Simulation summary

When orthorhombic VCoB3 (Cmcm, orthorhombic) is calculated with r2SCAN, the magnetization M is 0.00 μ_B/atom. When monoclinic MgZn4InAlO8 (Pm, monoclinic) is calculated with r2SCAN, the magnetization M is 0.00 μ_B/atom. We ran PBEsol on hexagonal Zr4B6S (P6_3/mmc, hexagonal) and found that its atomic volume is 11.3 Å^3/atom. When rhombohedral LaPa7O19 (R3m, rhombohedral) is calculated with HSE06, the theoretical smallest valence-to-conduction band separation at the same k-point is 3.46 eV. When HgCdTe2 (I-42d) (temperature: 600, bands: hse06, carriers: holes, doping: 19) is calculated with phonons at Γ and the response to a field (r²SCAN), the total (electronic + ionic) dielectric constant passed to AMSET is 16.9 and the effective polar phonon frequency in energy units is 13 meV. When monoclinic Sc10O6Se9 (C2/m, monoclinic) is calculated with HSE06, the theoretical smallest valence-to-conduction band separation at the same k-point is 2.29 eV. We ran r2SCAN on CaNiIn2 (Cmcm) and found that its mass density is 6.40 g/cm3, its formation energy with respect to competing phases is 2 meV/atom, its atomization energy per atom is 3.33 eV/atom and its density of states at the Fermi level is 0.46 per eV per atom. When orthorhombic Zn2Ni11O13 (Immm, orthorhombic) is calculated with r²SCAN+U, the r2SCAN+U BTE phonon MFP at 50% thermal conductivity accumulation at 300 K is 179.1 nm and the four-phonon contribution to the total scattering rate of heat-carrying phonons at 300 K (BTE, r2SCAN+U) is 6.3 %.